| Formula | Space group | System | Functional | Remark | Surface energy γ [J m⁻²] |
|---|---|---|---|---|---|
| In2AlAs2Sb | I-4m2 | (100) surface, 6.5 Å film | r2SCAN+SOC | doubtful: it includes the strain energy of another functional's geometry | 0.6 |
| Sr₄Cu₂Al₃ (0 1 0) surface | C2/m | 8.0 Å thick film | r2SCAN meta-GGA | - | 0.8 |
| Fe₇Si (1 0 0) surface | I4/mmm | 5.9 Å thick film | HISS | doubtful: it includes the strain energy of another functional's geometry | 1.8 |
| Mg₈In₃ (1 0 0) surface | C2/m | 9.6 Å thick film | DFT (PBEsol) | - | 0.8 |